Simulation summary

When a H interstitial paired with an Al-on-Mg substitution (H_{i}–Al_{Mg}) in magnesia (charge +1, spin 1/2, about Cs symmetry, nucleus: Mg with 1 H at 1.84 Å and 6 O at 2.03 to 2.43 Å, 1.84 Å from the atom with the most spin) is calculated with DD-PBE0 on HSE06 geometries (remark: this charge is never the stable one), the C_Q(²⁵Mg) is 3.88 MHz and the spin-up minus spin-down electron count in the atom's Voronoi cell is 0.002 electrons.